Computed values

PBEsol predicts that zirconium titanium copper silicide (ZrTiCu2Si4) (space group #99) has a calculated band gap of 0.0 eV.
PBEsol gives the Ca-Zn-Ga compound CaZn3Ga (space group #107) (lattice fixed to that of SrZn3Ga) a calculated band gap of 0.0 eV.
GAM gives ordered GaAs0.5Sb0.5 (space group #156) a calculated band gap of 0.0 eV. As measured, GaAs0.5Sb0.5 (alloy, F-43m) has a band gap of 0.81 eV.
HSE06 predicts that zirconium tantalum niobium sulfide (Zr2TaNb5S12) (space group #1) has a calculated band gap of 1.1 eV.
HISS gives HfZrTa2V4Ge4 (space group #107) a calculated band gap of 0.0 eV.
HSE06 predicts that Ag2ZnSiS4 (space group #31) (-1% isotropic strain within the (001) plane) has a calculated band gap of 2.6 eV. In experiments on unstrained Ag2ZnSiS4 (monoclinic, Pc), the band gap is 3.28 eV (direct).
rev-vdW-DF2 gives SnS2 (tin disulfide) (space group #227) a calculated band gap of 1.0 eV. Experiment gives SnS2 (P-3m1) a band gap of 2.22 eV (single crystal, n-type, grown by chlorine vapor transport).
TPSS gives Hf4IrAu (space group P4/mmm) a calculated band gap of 0.0 eV.
HSE06 gives MgPb5ZnTe7 (space group R3m) (on the lattice of MgCd5ZnTe7) a calculated band gap of 0.6 eV.
LDA gives Rh2As2SeS (space group #4) a calculated band gap of 0.9 eV.
evGW0@r2SCAN gives SrC2 (strontium carbide) (space group #136) a calculated band gap of 4.4 eV.
HSE06 predicts that PtFe2Ni (space group R-3m) has a calculated band gap of 0.0 eV.
RS-DDH gives CaFe2O4-type strontium indate a calculated band gap of 4.2 eV. As measured, it has a band gap of 3.6 eV (tunnel structure).
PBEsol gives ordered SiSe0.5S1.5 (space group #5) a calculated band gap of 2.6 eV.
HSE06 gives CsRbNa2S2 (space group P4mm) a calculated band gap of 3.3 eV.
PBEsol gives MoCu4Al (space group Cmmm) a calculated band gap of 0.0 eV.
PBEsol gives Ge3Si2C (space group #156) a calculated band gap of 0.0 eV.
optB88-vdW gives SnSeS4 (space group #10) (at 4 gigapascals) a calculated band gap of 0.6 eV.
AM05 gives ordered Sn0.5Ge0.25Si0.25 (space group #25) a calculated band gap of 0.0 eV.
TM gives the Hf-Ru-Zn compound Hf2RuZn (space group #225) a calculated band gap of 0.0 eV.
DD-r2SCANH gives sodium lithium rhodium chloride (Na2LiRhCl6) (space group #146) (+1.6% strain applied along the [0001] axis) a calculated band gap of 5.7 eV.
HSE06 gives SrO4 (strontium superoxide) (space group #15) (remark: doubtful) a calculated band gap of 0.6 eV.
HISS predicts that the Pt-In compound Pt3In (space group #194) has a calculated band gap of 0.0 eV. In the lab, Pt3In (Cu3Au type, Pm-3m) shows a band gap of 0 eV (a metal, no gap).
TASK gives H (hydrogen) (space group #194) (at 4 gigapascals) a calculated band gap of 9.7 eV. When H2 (solid, P63/mmc) at ambient pressure is measured, the band gap is 15.0 eV (solid molecular hydrogen).
r2SCAN+SOC predicts that Cd3ZnSe3Te (space group #6) has a calculated band gap of 1.0 eV.
r2SCAN+SOC gives hafnium molybdenum vanadium carbide (Hf2Mo3VC6) (space group #156) a calculated band gap of 0.0 eV.
PBEsol gives TeSe3O8 (space group #6) a calculated band gap of 3.4 eV.
HSE06 gives AlInGa2N2As2 (space group #6) (+3% isotropic strain within the (001) plane) a calculated band gap of 0.5 eV.
HSE06 gives the Nb-Rh-Ga compound Nb6RhGa (space group #200) a calculated band gap of 0.0 eV.
LDA gives In4AlP4As (space group #44) (+1.5% isotropic strain within the (010) plane) a calculated band gap of 0.4 eV.
evGW0@r2SCAN gives CaClI (space group #12) (+3% strain applied along the [001] axis) (remark: doubtful: the step to a band edge, which was taken from another method's bands, may not hold here) a calculated band gap of 6.7 eV.
r2SCAN+D3(BJ)-ATM predicts that stannite-type copper cadmium tin selenide has a calculated band gap of 0.0 eV. In the lab, it shows a band gap of 0.9 eV (stannite, 298 K).